DFT results

Crystal, System, Theory, Remark, Intrinsic coercive field from the path's steepest slope (forward) [MV/cm], Intrinsic coercive field from the path's steepest slope (backward) [MV/cm]
"Ga/F co-substituted polar orthorhombic ZrO2, Ga at 6.25% of the cation sublattice and F at 3.12% of the anion sublattice", "stress-free, one quasi-random Zr30Ga2O62F2 cell, uniform polarization reversal with oxygen crossing the cation planes, through Pbcm", r²SCAN, the same calculation in r2SCAN+rVV10 missed its lab check; real films switch at far lower fields, 12.1, 12.1
wurtzite AlN with 6.25% Zn on the cation sublattice compensated by V_N on 2.08% of N sites, "stress-free, one quasi-random Al45Zn3N47 cell, uniform polarization reversal through the layered hexagonal structure", GGA-PBEsol, the same calculation in r2SCAN+rVV10 missed its lab check; real films switch at far lower fields, 25.0, 24.8